Calculated properties

WMoP3Sb in Cm
functional: TPSS
electronic DOS in a window of about ±0.2 eV centered on the Fermi energy: 0.178 states/eV per atom